r2SCAN meta-GGA run on Li₄Ag₄Cd₃ in R3̄m, spin-unpolarized finished: ΔEf = -0.18 eV per atom